DFT (LDA) predicts that intermetallic CrAu$_5$ (Cmmm) (under biaxial strain of -0.75% in the (001) plane) has a total magnetic moment per atom of 0.00 μ_B/atom.
WC gives Heusler TiCo2Al (Fm-3m) a total magnetic moment per atom of 0.24 μ_B/atom. Measurements on it find a saturation moment per atom of 0.175 μB (L2_1).
DFT (LDA) predicts that Ba2CrO4 (I4/mmm) has a total magnetic moment per atom of 0.28 μ_B/atom.
r²SCAN+SOC gives intermetallic ReFeCo (P3m1) a total magnetic moment per atom of 1.44 μ_B/atom.
N12-SX predicts that MoN$_2$F$_4$ (P$\bar{1}$) (at 2 GPa) has a total magnetic moment per atom of 0.29 μ_B/atom.
OFR2 gives MnAg2 (P4/nmm) (remark: not the ground state) a total magnetic moment per atom of 1.18 μ_B/atom.
DFT (PBEsol) gives intermetallic Rh$_2$Ni$_3$ (I4/mmm) (remark: doubtful: two programs disagree under PBEsol) a total magnetic moment per atom of 0.27 μ_B/atom.
DFT (PBEsol) gives VCu5 (Cmmm) (remark: not the ground state) a total magnetic moment per atom of 0.34 μ_B/atom.
HSE03 gives Fe3GaSi2 (P6/mmm) (+1.6% biaxial strain in the (0001) plane) a total magnetic moment per atom of 0.00 μ_B/atom.
hybrid DFT (HSE06) gives TiRhNiCu (Pmmm) (on the lattice of HfRhNiCu) a total magnetic moment per atom of 0.01 μ_B/atom.
vdW-DF2 predicts that the manganese platinum oxide MnPtO$_3$ (R$\bar{3}$) has a total magnetic moment per atom of 0.00 μ_B/atom.
DFT (LDA) gives Cu3Au-type Mn$_3$Ge a total magnetic moment per atom of 1.73 μ_B/atom. As measured, Mn3Ge (D0_22, I4/mmm) has a saturation moment per atom of 0.23 μB (298 K, composition Mn3.4Ge).
DFT (PBEsol) predicts that VO$_2$(R) (under biaxial strain of +1.5% in the (110) plane) has a total magnetic moment per atom of 0.33 μ_B/atom.
DFT (LDA) predicts that A15 V$_3$Al (-0.75% uniaxial deformation along [110]) has a total magnetic moment per atom of 0.00 μ_B/atom.
DFT (LDA) gives Ba$_2$MnO$_2$Cl$_2$ (I4/mmm) (remark: not the ground state) a total magnetic moment per atom of 0.66 μ_B/atom.
r²SCAN+rVV10 gives the niobium manganese telluride NbMnTe$_4$ (P2/m) (with the lattice vectors of IrMnTe$_4$) a total magnetic moment per atom of 0.71 μ_B/atom.
DFT (r2SCAN) gives the cobalt aluminum germanide Co$_5$Al$_4$Ge (P4/mmm) (uniaxial [001] strain of +1%, laterally clamped) a total magnetic moment per atom of 0.16 μ_B/atom.
DFT (r2SCAN) gives the strontium vanadium oxide Sr$_3$V$_2$O$_6$ (I4/mmm) a total magnetic moment per atom of 0.33 μ_B/atom.
r²SCAN+rVV10 predicts that WMn2Ga (Fm-3m) has a total magnetic moment per atom of 1.31 μ_B/atom.
vdW-DF-cx predicts that the strontium vanadium tungsten oxide Sr$_2$VWO$_6$ (Fm$\bar{3}$m) (remark: not the ground state) has a total magnetic moment per atom of 0.08 μ_B/atom.
HSE03 gives ErPdBi (F-43m) a total magnetic moment per atom of 1.00 μ_B/atom.
PBEsol+SOC gives intermetallic Ti$_2$PdAg (Fm$\bar{3}$m) a total magnetic moment per atom of 0.27 μ_B/atom.
r²SCAN+SOC gives the barium titanium manganese selenide Ba$_2$TiMnSe$_6$ (P$\bar{3}$m1) (under biaxial strain of +2.25% in the (0001) plane) (remark: not the ground state) a total magnetic moment per atom of 0.30 μ_B/atom.
hybrid DFT (HSE06) predicts that intermetallic Fe$_3$Ga (Immm) (+1% uniaxial deformation along [010]) has a total magnetic moment per atom of 2.17 μ_B/atom.
hybrid DFT (HSE06) predicts that Ti4Al (I4/m) (on the lattice of Zr4Al) has a total magnetic moment per atom of 0.52 μ_B/atom.
DFT (PBEsol) gives Ti$_2$V$_3$CN$_4$ (P$\bar{6}$m2) a total magnetic moment per atom of 0.09 μ_B/atom.
rVV10+SOC predicts that the manganese copper selenide MnCuSe$_2$ (P$\bar{4}$m2) has a total magnetic moment per atom of 1.00 μ_B/atom.
B1WC gives the francium molybdenum copper iodide Fr$_2$MoCuI$_6$ (Fm$\bar{3}$m) (remark: not the ground state) a total magnetic moment per atom of 0.30 μ_B/atom.
HISS gives Fe6MnPdB4 (Amm2) a total magnetic moment per atom of 1.71 μ_B/atom.
WC gives intermetallic Co$_4$Hf$_3$V (Im$\bar{3}$m) a total magnetic moment per atom of 0.63 μ_B/atom.
DFT (PBEsol) predicts that the cesium iron fluoride CsFeF$_6$ (R$\bar{3}$m) (with the lattice vectors of CsOsF$_6$) has a total magnetic moment per atom of 0.38 μ_B/atom.
hybrid DFT (HSE06) predicts that the barium strontium nickel oxide BaSr$_5$Ni$_2$O$_8$ (C2) has a total magnetic moment per atom of 0.25 μ_B/atom.